{"formula": "PbCu2SiTe4", "sg": "No. 23", "xc": "GGA-PBEsol", "enthalpy of formation [eV per atom]": 0.0}
{"formula": "Au3AlSbBi", "sg": "No. 11", "xc": "rMS-RPBEl", "remark": "doubtful: it includes the strain energy of another functional's geometry", "enthalpy of formation [eV per atom]": -0.2}